DFT results

orthorhombic perovskite barium titanate (100) deposited on tetragonal barium calcium tungstate (001)
functional: r2SCAN+rVV10
work per unit area to separate the interface into two free surfaces: 2.91 J m⁻²
minimum atom–atom distance between film and substrate: 1.83 Å
interface dipole (ID): 2.59 eV

Os₂ReVTi₈B₁₂ in P2/m
functional: DFT (PBEsol)
incompressibility: 274 GPa

GeSi₂O₆ in C2
functional: HSE06 hybrid DFT
theoretical VBM–CBM gap: 6.81 eV

P-3m1 MgCl2(0001) on P63mc MgTe(10-10)
functional: r2SCAN+rVV10 with HSE06 band edges
barrier height for holes going from MgCl₂ to MgTe: -2.87 eV
barrier height for electrons going from MgTe to MgCl₂: 1.02 eV